Computed values

1. CrAu3 (Pm-3m): AM05 lowest optical phonon at the zone centre (negative if imaginary) 88.50 cm⁻¹
2. BiYF6 (Fm-3m): DFT-r2SCAN lowest optical phonon at the zone centre (negative if imaginary) 12.56 cm⁻¹, mean electronic relative permittivity 2.131, long-wavelength refractive index (mean over directions) 1.460, birefringence (extraordinary less ordinary index) 0.000